Simulation summary

compound  symmetry  theory  hole effective mass (harmonic mean over directions) [m0]
Sb2WO6  Aea2  GGA-PBEsol  1.883
tetragonal yttrium oxychloride  -  mBJ  1.264